Simulation summary

single In vacancy near where Al2O3 meets the As-terminated (001) face of In0.5Ga0.5As, depth 5.4 Å in In0.5Ga0.5As from interface 2, the lower (001) In0.5Ga0.5As face, As-terminated, in contact with Al2O3, bonded to 4 As by HSE06 (remark: one site in one model; one charge is only metastable; this method missed its lab check; includes rebonding) => ET,vert(-2→-1) − EV(In0.5Ga0.5As) 0.10 eV, reorganization energy in the final charge state, q = -2 → -1 0.98 eV, mass-weighted atomic displacement on charge capture or emission, ΔQ (-1/-2) 12.2 amu^½ Å
P vacancy near the interface of coherently strained In0.5Ga0.5As on InP(001), 5.2 Å inside the InP layer from interface no. 1, 4-fold In coordination by HSE06 (remark: one site in one model; one charge is only metastable; this method missed its lab check) => ET,vert(+3→+2) − EV(In0.5Ga0.5As) 0.41 eV, reorganization energy in the final charge state, q = +3 → +2 0.45 eV, mass-weighted atomic displacement on charge capture or emission, ΔQ (+3/+2) 7.3 amu^½ Å